First-principles data

| formula | symmetry | theory | remark | enthalpy of mixing ΔH$_{mix}$ from the Cm end members Hf$_2$PtSe$_4$Te$_2$ and Hf$_2$PtSe$_4$S$_2$ [meV per atom] |
|---|---|---|---|---|
| monoclinic Hf$_2$PtSe$_4$TeS | Cm, #8 | r2SCAN+D3(BJ) | doubtful: the cell and its end members may not have kept one structure | -21.36 |